Calculated properties

HSE06 + spin-orbit coupling run on CdAg2SiSe4 (space group I-42m), holes finished: thermopower S with 1e+18 carriers/cm³ at 300 K = 590 uV/K, thermopower S with 1e+19 carriers/cm³ at 300 K = 393 uV/K, thermopower S with 1e+20 carriers/cm³ at 300 K = 201 uV/K, thermopower S with 1e+21 carriers/cm³ at 300 K = 62 uV/K
r2SCAN + spin-orbit coupling run on Ba(ClO4)2·3H2O (space group P63/m), electrons finished: thermopower S with 1e+18 carriers/cm³ at 300 K = -416 uV/K, thermopower S with 1e+19 carriers/cm³ at 300 K = -224 uV/K, thermopower S with 1e+20 carriers/cm³ at 300 K = -73 uV/K
r2SCAN + spin-orbit coupling run on 3R-zirconium(II) chloride, holes (remark: The undoped crystal's own electrons and holes change the coefficient by 10 μV/K or more up to 10¹⁸ per cm³ at 900 K, and the second set's often at heavier doping and lower temperature too. Those values hang on the gap, and on giving electrons and holes the same relaxation time. r2SCAN usually makes a gap too narrow. HSE06 gives these bands a gap of 1.36 eV) finished: thermopower S with 1e+18 carriers/cm³ at 300 K = 583 uV/K, thermopower S with 1e+19 carriers/cm³ at 300 K = 386 uV/K, thermopower S with 1e+20 carriers/cm³ at 300 K = 195 uV/K, thermopower S with 1e+21 carriers/cm³ at 300 K = 43 uV/K
HSE06 + spin-orbit coupling run on tri-α-PbO2-type zinc tantalate, electrons finished: thermopower S with 1e+18 carriers/cm³ at 300 K = -613 uV/K, thermopower S with 1e+19 carriers/cm³ at 300 K = -414 uV/K, thermopower S with 1e+20 carriers/cm³ at 300 K = -218 uV/K, thermopower S with 1e+21 carriers/cm³ at 300 K = -66 uV/K
r2SCAN + spin-orbit coupling run on Zn2CaAs2 (space group P-3m1), holes (remark: The undoped crystal's own electrons and holes change the coefficient by 10 μV/K or more up to 10¹⁸ per cm³ at 900 K, and the second set's often at heavier doping and lower temperature too. Those values hang on the gap, and on giving electrons and holes the same relaxation time. r2SCAN usually makes a gap too narrow. HSE06 gives these bands a gap of 1.18 eV) finished: thermopower S with 1e+18 carriers/cm³ at 300 K = 370 uV/K, thermopower S with 1e+19 carriers/cm³ at 300 K = 200 uV/K, thermopower S with 1e+20 carriers/cm³ at 300 K = 78 uV/K, thermopower S with 1e+21 carriers/cm³ at 300 K = 30 uV/K
r2SCAN + spin-orbit coupling run on Sn2In2CuAgS8 (space group Imm2), electrons (remark: The undoped crystal's own electrons and holes change the coefficient by 10 μV/K or more up to 10¹⁸ per cm³ at 900 K, and the second set's often at heavier doping and lower temperature too. Those values hang on the gap, and on giving electrons and holes the same relaxation time. r2SCAN usually makes a gap too narrow. HSE06 gives these bands a gap of 1.38 eV) finished: thermopower S with 1e+18 carriers/cm³ at 300 K = -285 uV/K, thermopower S with 1e+19 carriers/cm³ at 300 K = -119 uV/K, thermopower S with 1e+20 carriers/cm³ at 300 K = -79 uV/K
r2SCAN + spin-orbit coupling run on wurtzstannite copper zinc tin sulfide, electrons (remark: The undoped crystal's own electrons and holes change the coefficient by 10 μV/K or more up to 10¹⁸ per cm³ at 600 K and up to 10¹⁹ at 900 K, and the second set's often at heavier doping and lower temperature too. Those values hang on the gap, and on giving electrons and holes the same relaxation time. r2SCAN usually makes a gap too narrow. HSE06 gives these bands a gap of 1.22 eV) finished: thermopower S with 1e+18 carriers/cm³ at 300 K = -237 uV/K, thermopower S with 1e+19 carriers/cm³ at 300 K = -89 uV/K, thermopower S with 1e+20 carriers/cm³ at 300 K = -30 uV/K
r2SCAN + spin-orbit coupling run on AuKTe (space group P63/mmc), electrons (remark: The undoped crystal's own electrons and holes change the coefficient by 10 μV/K or more up to 10¹⁹ per cm³ at 300 K, up to 10¹⁹ at 600 K and up to 10²⁰ at 900 K, and the second set's often at heavier doping and lower temperature too. Those values hang on the overlap, and on giving electrons and holes the same relaxation time. r2SCAN can close a real gap) finished: thermopower S with 1e+18 carriers/cm³ at 300 K = -52 uV/K, thermopower S with 1e+19 carriers/cm³ at 300 K = -61 uV/K, thermopower S with 1e+20 carriers/cm³ at 300 K = -29 uV/K
r2SCAN + spin-orbit coupling run on natisite-type lithium titanosilicate, holes finished: thermopower S with 1e+18 carriers/cm³ at 300 K = 560 uV/K, thermopower S with 1e+19 carriers/cm³ at 300 K = 363 uV/K, thermopower S with 1e+20 carriers/cm³ at 300 K = 176 uV/K, thermopower S with 1e+21 carriers/cm³ at 300 K = 54 uV/K
r2SCAN + spin-orbit coupling run on TiMg6O8 (space group Fm-3m), electrons finished: thermopower S with 1e+18 carriers/cm³ at 300 K = -792 uV/K, thermopower S with 1e+19 carriers/cm³ at 300 K = -594 uV/K, thermopower S with 1e+20 carriers/cm³ at 300 K = -396 uV/K, thermopower S with 1e+21 carriers/cm³ at 300 K = -200 uV/K
r2SCAN + spin-orbit coupling run on silver zinc phosphate (space group P21/c), electrons finished: thermopower S with 1e+18 carriers/cm³ at 300 K = -399 uV/K, thermopower S with 1e+19 carriers/cm³ at 300 K = -209 uV/K, thermopower S with 1e+20 carriers/cm³ at 300 K = -66 uV/K
r2SCAN + spin-orbit coupling run on Bi2Sr5OS (space group P4/mmm), holes (remark: The undoped crystal's own electrons and holes change the coefficient by 10 μV/K or more up to 10¹⁸ per cm³ at 900 K, and the second set's often at heavier doping and lower temperature too. Those values hang on the gap, and on giving electrons and holes the same relaxation time. r2SCAN usually makes a gap too narrow. HSE06 gives these bands a gap of 0.90 eV) finished: thermopower S with 1e+18 carriers/cm³ at 300 K = 331 uV/K, thermopower S with 1e+19 carriers/cm³ at 300 K = 155 uV/K, thermopower S with 1e+20 carriers/cm³ at 300 K = 34 uV/K